Calculated properties

compound, symmetry, method, result
Ta2ZnGa3, R-3m, vdW-DF2, cell volume per atom 16.6 Å³/atom
Ti2AuC, R3m, HSE06 hybrid DFT, lowest zone-center optical phonon frequency (negative if imaginary) -79.63 cm^-1